r2SCAN meta-GGA predicts that CsAg3Se2 [C2/m] has a shear elastic modulus of 12 GPa and a Young's modulus of 32 GPa.